At the r2SCAN level, the (001) surface of Cu3PSe3S (Cm) (ending in half a plane of Cu over 2 Se and, on the other side, ending in half a plane of Cu over Se) shows a γ_avg of 0.42 J m-2 and a mean tensile surface stress τ (in-plane average) of 0.0 N/m.

According to r2SCAN, the Sr4Ti3IrO12(100) surface (P4/m) (outermost layer 2 O, subsurface Sr2Ti2O2 and, on the other side, outermost layer 2 O, subsurface Sr2TiIrO2) has a γ_avg of 1.32 J m-2 and a mean tensile surface stress τ (in-plane average) of 0.6 N/m.

At the r²SCAN+rVV10 level, the (101) surface of CdSnSb2 (I-42d) (ending in Sb over Cd, Sb and Sn and, on the other side, ending in Cd over Sb and Sn) shows a γ_avg of 0.62 J m-2 and a mean tensile surface stress τ (in-plane average) of 1.1 N/m.

At the r2SCAN level, the NbRhSi(100) surface (Pnma) (outermost layer half a layer of Nb, subsurface Nb and, on the other side, outermost layer half a layer of Nb, subsurface Rh) shows a γ_avg of 2.96 J m-2 and a mean tensile surface stress τ (in-plane average) of 1.4 N/m.

At the r2SCAN level, the skutterudite IrAs3(110) surface (outermost layer half a layer of As, subsurface 2 As) shows a γ_avg of 1.49 J m-2 and a mean tensile surface stress τ (in-plane average) of 0.2 N/m.

At the r2SCAN level, the Pt5InSi(100) surface (P4/mmm) (outermost layer Pt2In, subsurface Pt3Si and, on the other side, outermost layer Pt3Si, subsurface Pt2In) shows a γ_avg of 1.88 J m-2 and a mean tensile surface stress τ (in-plane average) of 2.6 N/m.

According to r2SCAN, the Hf2Cd(001) surface (I4/mmm) (outermost layer Cd, subsurface Hf and, on the other side, outermost layer Hf, subsurface Hf) has a γ_avg of 1.48 J m-2 and a mean tensile surface stress τ (in-plane average) of -0.2 N/m.

According to r2SCAN, the (0001) surface of Ba5Al5Sn (P-6m2) (ending in half a plane of Ba over BaAl and, on the other side, ending in half a plane of Ba over BaSn) has a γ_avg of 0.51 J m-2 and a mean tensile surface stress τ (in-plane average) of 0.6 N/m.